Simulation summary

| Crystal | System | Functional | Remark | Average bond length for the stretching mode [angstrom] | Cartesian force constant of the bonded pair projected onto the bond axis [eV/Å²] |
|---|---|---|---|---|---|
| α-cristobalite SiO2(101) with 4.9 single silanols per nm² | band of the symmetric Si-C stretch of CH3 bonded to Si (mixed with the symmetric Si-O stretch of O bonded to two Si; motion of the slab's own bonds; one mode per cell) at the reacting site after the step O-H* + SiMe3(NC4H8) → O-SiMe2(NC4H8)* + CH4, 1.6 nm² cell | r2SCAN+rVV10 | the product may have lower forms | 1.852 | 15.7 |